Compound  Space group  Case  Theory  Remark  Result
9-cation-layer free-standing (110) slab of NaCl-type ZnO (Fm-3m)  -  adsorbate-free  r²SCAN+rVV10  not checked against measurements  separation of cation layers 1 and 2 (layer 1 outermost, mean of the two faces) 1.293 Å; separation of cation layers 2 and 3 (layer 1 outermost, mean of the two faces) 1.634 Å; separation of cation layers 3 and 4 (layer 1 outermost, mean of the two faces) 1.460 Å; separation of cation layers 4 and 5 (layer 1 outermost, mean of the two faces) 1.521 Å
reaction TiBr4* + SiI3* → TiBr3* + SiBrI3* on Si-terminated TiSi(210) (axes b < c < a)  -  -  harmonic transition-state theory on rev-vdW-DF2  this method missed its lab check on barriers; an adsorbate has partly split; close to its periodic image, so may depend on the cell's size; a lower path, on which other bonds change too, may exist; a much lower path may exist; no saddle was found on the path  common logarithm of the rate constant of the forward reaction in s⁻¹ per site, at 200 °C and unit coverages -5.1; common logarithm of the rate constant of the forward reaction in s⁻¹ per site, at 300 °C and unit coverages -1.8; common logarithm of the rate constant of the forward reaction in s⁻¹ per site, at 400 °C and unit coverages 0.5; log10(k_rev/s⁻¹) at 300 °C, per site at unit coverages 1.6
gas-phase ion-pair formation e⁻ + GaMe2(CH2SiMe3) → GaMe2⁺ + CH2SiMe3⁻ + e⁻  -  -  r²SCAN-D4//ωB97X-D3(BJ)  not checked against measurements  Eth (thermochemical, 0 K) 8.38 eV
solid Zn(C11H22N2PS2)2 (C11H22N2PS2 has SMILES CC(C)P([S-])(=NC(=S)N1CCCC1)C(C)C)  -  ordered model of a disordered molecular solid, P21/c symmetry, primitive-cell Z = 4  rev-vdW-DF2  -  average Zn–S bond length 2.336 Å; shortest intermolecular d(S···H) 2.65 Å; closest approach of hydrogen atoms in different molecules 2.10 Å; shortest intermolecular d(C···H) 2.72 Å; shortest intermolecular d(Zn···C) 4.18 Å
fluorine incorporated in place of oxygen in the amorphous InGaZnO4 network  -  at an O site originally bonded to Ga at 1.92 Å, Zn at 2.00 Å, Ga at 2.11 Å, In at 2.25 Å  DD-PBE0  a learned potential made the glass; not checked against measurements; one site in one model  energy of reaction of ½F2 with the oxygen vacancy of charge 0 to give a filled site of charge +1 (Fermi level at the bottom of the conduction band, negative if energetically favourable) -4.77 eV; energy of reaction of ½F2 with the oxygen vacancy of charge +2 to give a filled site of charge +1 (Fermi level at the bottom of the conduction band, negative if energetically favourable) -5.19 eV
bare Cu(111)  -  Si atom (bonded to 3 H, and to 2 Cu of the surface) of intact adsorbed Si2H6, coverage 1.14 per nm²  r²SCAN on r²SCAN+rVV10 geometries  partly dissociated, with a bond stretched by over 18%; at best metastable, as a reacted form is lower  Bader atomic charge q(Si) in the electronic ground state 1.80 e; net Bader charge of the core-ionized silicon atom, core-hole charge included 0.81 e; Bader electron gain ΔN of the adsorbate in response to core ionization (overestimates the transferred charge) 1.05
gaseous ZnMe(nPr)  -  -  PBE0-D3(BJ)  -  smallest Zn-C interatomic distance, central atom to ligand 1.929 Å; longest center-to-ligand Zn-C distance 1.942 Å; partial charge on the central Zn from IAO population analysis 1.16 e; Bader charge of the central Zn atom 0.81 e
fcc Ca  Fm-3m  r2SCAN structure  LAK + Boltzmann transport with a constant relaxation time  the same calculation in r2SCAN missed its lab check on Hall coefficients for a constant mean free path  ordinary RH (295 K, B → 0) -3.94 ×10⁻¹⁰ m³/C
interstitial oxygen in amorphous indium gallium oxide (In:Ga = 1:1)  -  charge -2, as an oxide ion, with O bonded to Ga at 1.98 Å, Ga at 2.00 Å, In at 2.08 Å  r2SCAN meta-GGA  a learned potential made the glass  highest defect-mode frequency in the harmonic, fixed-host approximation 561 cm-1; Bader charge of that O -1.30 e
clean Ge(100)-p(2×2) surface with asymmetric dimers  -  N atom (in C2H6N; bonded to 2 C, and to Ge of the surface) of the adsorbed product of the step Hf(NMe2)4 → Hf(NMe2)3* + NMe2*, areal coverage of 0.78 per square nanometer  PBEsol ΔSCF on r²SCAN+rVV10 geometries  not checked against measurements; the product may have lower forms  N 1s core-level shift with respect to N bound to 2 C and Hf in gas-phase Hf(NMe2)4 -0.44 eV
Co  P63/mmc, #194  freestanding 0.61-nm-diameter nanowire oriented along the [2-1-10] direction, 7 atoms per period  DFT (PBEsol)  a lower magnetic state may have been missed  highest atom-resolved magnetic moment 1.85 Bohr magnetons; min. on-site moment μ_min (negative if antiparallel to μ_max) 1.64 Bohr magnetons; sum of local magnetic moments per 7-atom cell 12.33 Bohr magnetons
4H-SiC  P63mc  Fe on Si's site, 4H polytype, charge 0, spin 2, on the hexagonal site of Si, about Cs symmetry, nucleus: Si with 4 C at 1.86 to 1.89 Å, 3.09 Å from the atom with the most spin, the lower in isotropic coupling's size of 2 such  PBEsol on HSE06 geometries  -  N↑ − N↓ in the atom's Voronoi cell 0.028 electrons
amorphous-phase Ga2O3  -  Ga atom (neighbours O at 1.89, 1.94, 1.95 and 2.05 Å; H at 1.62 Å; nearest metal Ga at 2.73 Å; 1.62 Å from the defect) at interstitial H (charge -1; as H on metal; nearest metals Ga at 1.6 Å, Ga at 2.0 Å, Ga at 2.7 Å, Ga at 2.8 Å and Ga at 3.2 Å)  HSE06 ΔSCF on r²SCAN geometries  not checked against measurements; a learned potential made the glass; usually not the lowest form at this charge; without the cell's charged background, about 0.2 eV higher per unit of positive charge  Ga 2p XPS binding energy shift vs. the mean over Ga atoms in the defect-free film -0.19 eV
the gas-phase dissociative ionization e⁻ + Te(SiMe3)F → TeF + SiMe3⁺ + 2 e⁻  -  -  B2GP-PLYP-D3(BJ)//ωB97X-D3(BJ)  not checked against measurements  Eth (thermochemical, 0 K) 9.01 eV
Rh_2 cluster on the clean GaAs(110) surface  -  energetically lowest form found, including reactive binding to the surface  HSE06+D3(BJ)//r²SCAN+rVV10  the same calculation in r2SCAN+rVV10 missed its lab check; an atom lies within the surface; it reacts with the surface, and a lower structure may well be missing  average adatom–adatom binding energy per atom of the cluster, isolated-adatom reference (positive = attractive) 0.09 eV; average binding energy per atom of the supported cluster, free-atom reference (positive = bound) 4.27 eV
monoclinic HfO2  -  Hf-site Sn, charge +1, spin 1/2, about C1 symmetry, nucleus: Sn with 7 O at 2.03 to 2.33 Å, part of the defect, 2.16 Å from the atom with the most spin  HSE06 hybrid DFT  the isotropic part lacks core polarization  isotropic ¹¹⁹Sn hyperfine coupling constant A_iso 124 MHz; axial hyperfine parameter b(¹¹⁹Sn) in A∥ = a + 2b 5.01 MHz
few-layer MoSe2 (N = 4, stacking order AbA BcB AbA BcB)  -  stacking sequence read from the bottom up, capital letters denote anions  rev-vdW-DF2 with spin-orbit coupling  not checked against measurements  atom-averaged electrostatic potential of layer 2 minus that of layer 1 (counting from the bottom) -40.9 mV; atom-averaged electrostatic potential of layer 3 minus that of layer 2 (counting from the bottom) 49.7 mV; atom-averaged electrostatic potential of layer 4 minus that of layer 3 (counting from the bottom) -61.1 mV
[Zr(C2H3O2)(OH)3(H2O)2]⁰(aq)  -  distorted octahedral, singlet, ligand bound by 1 carboxyl O; ligand, in any protonation state: acetate  ωB97M-V/SMD//B3LYP-D4 with no outer waters  -  ligand carboxyl O–Zr Wiberg bond order 0.47; smallest Zr–O(hydroxide) Wiberg bond index (WBI) 0.85; WBI_max(Zr–OH) 0.88; lowest Zr–O(H2O) WBI 0.27; largest Zr–O(water) Wiberg bond index 0.32
free-standing (001) slab of polar orthorhombic (Pca21) Hf0.5Zr0.5O2 with 2 cation layers  -  polar axis: c, ordering: alternate Hf/Zr planes, positive face: F⁻ added, negative face: O → F, count on each face: 1 per 26 Å² cell  r²SCAN on r²SCAN+rVV10 geometries  not checked against measurements  parent-crystal ΔE vs. bulk monoclinic (P21/c) 55.3 meV per cation
TaRhTe4  Pmn21, #31  relaxed using the r2SCAN functional, a the shortest axis and c the longest  LAK  without dispersion, so weakly bound layers or chains may lie too far apart; its Fermi surface is small, so slight doping could change this greatly  areal ballistic conductance for transport normal to the (001) plane 0.0183 ×10¹⁵ S/m²; areal ballistic conductance for transport normal to the (100) plane 0.0551 ×10¹⁵ S/m²; areal ballistic conductance for transport normal to the (010) plane 0.0163 ×10¹⁵ S/m²; areal ballistic conductance for transport normal to the (110) plane 0.0531 ×10¹⁵ S/m²; areal ballistic conductance for transport normal to the (101) plane 0.0537 ×10¹⁵ S/m²; areal ballistic conductance for transport normal to the (011) plane 0.0177 ×10¹⁵ S/m²
a-Ga-Zn-O (cation ratio Ga:Zn = 5:1)  -  Ga atom (neighbours O at 1.82, 1.83 and 1.84 Å; nearest metal Ga at 2.80 Å; 1.68 Å from the defect) at an O vacancy holding one H (charge 0; as H on metal; the missing O was bonded to 2 Ga and 1 Zn; nearest metals Ga at 1.7 Å, Ga at 1.8 Å, Zn at 2.4 Å, Ga at 2.9 Å and Ga at 3.1 Å)  r2SCAN meta-GGA  a learned potential made the glass; this form is never the stable one in HSE06  s-channel spin population in the atom's projector augmented-wave sphere 0.029 electrons; p-electron spin moment of the atom within its PAW sphere 0.069 electrons; d component of the site-projected spin magnetisation (PAW sphere) 0.021 electrons
Si-N hydrolysis in Si(NH2)3-N(SiH3)2 (SiN cluster model, aqueous, F⁻-assisted)  -  explicit solvation by 3 further H2O, 1 mol dm⁻³ etchant, by an associative mechanism  r²SCAN-D4/SMD//B3LYP-D4  this method missed its lab check; the change with temperature is unreliable; ωB97M-V's Si-N barriers are far below those from measured etch rates  log10 k (Eyring, per bond, k in s⁻¹, 80 °C, 1 M etchant) -0.1
EtSH adsorbed on α-cristobalite SiO2(101) with 4.9 Si-CH3 per nm²  -  adsorbed as the whole molecule, 0.61 per square nanometre  r²SCAN+rVV10  -  net charge of the adsorbed species by Bader partitioning 0.01 e; ΔE_vac on adsorption 0.01 eV
B–Mg pair (neutral atoms, isolated)  -  for the lowest state found, signed by the polarity of the magnesium end  scalar-relativistic r²SCAN  -  electric dipole moment at an internuclear distance of 0.07 Å -0.77 D; electric dipole moment at an internuclear distance of 0.1 Å -1.26 D; electric dipole moment at an internuclear distance of 0.125 Å -1.58 D; electric dipole moment at an internuclear distance of 0.15 Å -1.81 D; electric dipole moment at an internuclear distance of 0.2 Å -2.01 D; electric dipole moment at an internuclear distance of 0.25 Å -2.72 D